Simulation summary

compound & symmetry & system & functional & remark & result \\
\hline
Li2ReBr6 & R-3 & - & HSE06 & not the ground state & magnetic moment 0.33 μB per atom \\
HfY2N3 & P-3m1 & - & PET-OMAD-S (machine-learned potential) & without LO-TO splitting & highest zone-center phonon 525 cm⁻¹ \\
TiCu4Te4 & I-42m & under an applied pressure of 2 GPa & PBEsol & doubtful & static dielectric constant 14.6 \\
InTi2 & Cmcm & -2.25% (001) biaxial strain, out-of-plane dimension fixed & r²SCAN & - & density of states within about 0.2 eV of the Fermi level 0.797 states/eV per atom; energy relative to the unstrained cell 17.51 meV/atom; mean in-plane stress, positive in tension -7.229 GPa \\
PtBaH2 & R-3m & - & SCAN+rVV10 & - & hole mass (harmonic mean over directions) 0.639 m_e \\
In5AlSbAs5 & P1 & - & PBEsol & - & formation energy -0.06 eV per atom \\
MnCaS2O8 & C2/m & in the CaCoS2O8 lattice & HSE06 & - & magnetic moment 0.42 μB per atom \\
CoRu2 & P-62m & - & vdW-DF2 & - & formation energy 0.09 eV per atom \\
NbB3 & R-3m & - & PBEsol & - & formation energy -0.42 eV per atom \\
BaAl2PtAu & I4mm & - & PBEsol & - & volume 21.6 Å³ per atom \\
Sn2AgSb & R-3m & - & r²SCAN & - & volume 26.2 Å³ per atom \\
Hf2Ta2C3 & I4/mmm & - & AM05 & doubtful: it includes the strain energy of another functional's geometry & formation energy -0.69 eV per atom \\